Cu8SeO3 (F-43m) | vdW-DF3-opt1 (remark: doubtful: the cell and its end members may not have kept one structure) | mixing energy relative to Cu2O and Cu2Se in the Pn-3m structure: 99.16 meV/atom